Al₇BN₈ (space group #8), Co_B, ordered alloy / DD-RSH-CAM / d_min(Co–N), q = -1 2.06 Å / off-center displacement of Co (charge state -1) 0.08 Å / d_min(Co–N), q = -2 2.06 Å / off-center displacement of Co (charge state -2) 0.08 Å